PBEsol predicts that MnP in P6₃/mmc (lattice fixed to that of MnAs) has a net magnetization of 1.29 μ_B/atom. Measurements on unstrained MnP (Pnma) find a saturation moment per atom of 0.65 μB (saturation moment per Mn atom). r2SCAN gives ordered Sn₀.₂₅Si₀.₂₅Ge₀.₅O₂ in P1̄ (biaxially strained by +0.5% in the (001) plane) a volume of 9.7 Å³/atom. PBE predicts that NaAgClBr in R3m has a volume of 24.4 Å³/atom. rev-vdW-DF2 predicts that PbMgS₂ in R3m (at 6 GPa) (remark: doubtful) has a hole effective mass (harmonic mean over directions) of 0.688 m_e. PBEsol predicts that Li₆CdIn₅ in P3m1 has a length of lattice vector a of 4.735 Å, a unit cell dimension c of 11.69 Å, a theoretical density of 5.328 g/cc, a mean nearest-neighbour (NN) spacing of 2.857 Å, a smallest first-neighbour distance of cadmium of 2.807 Å and a d_max from Cd to its first coordination shell of 2.885 Å. PBEsol gives ordered Ge₀.₅Sn₀.₅TiS₃ in P4/mmm a N(E) within ~0.2 eV of EF of 0.346 states/eV per atom. LDA predicts that Ta₆CN₂ in P312 has a ΔEf of -1.03 eV per atom. r2SCAN gives ordered InP₀.₅As₀.₂₅Sb₀.₂₅ in Pm (uniaxial [001] strain of -0.75%) an E_strained − E_unstrained of 0.401 meV per atom and a uniaxial stress (tension positive) of -0.585 GPa. PBEsol gives AlGe₂TaO₆ in P4/mmm (at 5 GPa) a volume of 11.2 Å³/atom. PBE gives SnGeSi2O8 in Pmmm (remark: doubtful: it includes the strain energy of another functional's geometry) a ΔEf of -1.91 eV per atom. PBEsol gives MoPd₂NiGe₂ in P4̄m2 (-2.4% equibiaxial strain in (100), other strain components zero) a mean in-plane normal stress in the tension-positive convention of -10.60 GPa. PBE predicts that Au₂In in P6₃/mmc (remark: doubtful: it includes the strain energy of another functional's geometry) has a ΔEf of -0.08 eV per atom. PBE gives Zr₅Te₂Se₂ in C2/m (biaxially strained by -1% in the (100) plane) a calculated energy band gap of 0.00 eV. rev-vdW-DF2 gives TeMoO₆ in P2₁/m a theoretical density of 5.326 g/cc, a mean nearest-neighbour (NN) spacing of 1.837 Å, a length of lattice vector a of 3.822 Å, a b-axis lattice constant of 3.810 Å, a unit cell dimension c of 13.69 Å and a cell angle beta (conventional cell) of 90.92 deg. r2SCAN predicts that ordered MnSe₀.₅Te₀.₅ in P4mm has a net magnetization of 1.20 μ_B/atom. RPBE gives SrGaAl₂Si in P3̄m1 (+2% axial strain along [11̄00] at fixed cross-section) a N(E) within ~0.2 eV of EF of 0.327 states/eV per atom.